Calculated properties

Y2NiAl8 (P4/mmm), neutral Al vacancy (site 2 of 3), 33-atom cell by optB88-vdW -> mean density of states in a window of roughly ±0.4 eV centred on EF 0.330 states/eV per atom
intermetallic WAl5 (No. 182), substitutional Re on the W site (Re_W), 12.5% Re-doped by v2-sregTM -> mean density of states in a window of roughly ±0.4 eV centred on EF 0.202 states/eV per atom
copper tin antimonide CuSn2Sb3 (No. 9), substitutional Ge on the Sn site (Ge_Sn) (site 2 of 2), on 1 of 12 sublattice sites by GGA-PBEsol -> mean density of states in a window of roughly ±0.4 eV centred on EF 0.182 states/eV per atom
niobium selenide Nb5Se4 (No. 87), substitutional S on the Se site (S_Se), on 1 of 12 sublattice sites by HSE -> mean density of states in a window of roughly ±0.4 eV centred on EF 0.404 states/eV per atom